Calculated properties

| formula | symmetry | case | functional | remark | result |
|---|---|---|---|---|---|
| ordered Mg<sub>0.5</sub>Zn<sub>0.5</sub>Pd | I4/mmm | neutral antisite Pd on the Zn sublattice, supercell size: 32 atoms, reference: pure elements | r2SCAN+SOC | doubtful: it includes the strain energy of another functional's geometry | defect formation energy 0.5 eV |
| Rh<sub>2</sub>CuAl<sub>3</sub> | P4/mmm | - | PET-OMat-S (machine-learned potential) | - | energy of formation -0.8 eV/atom |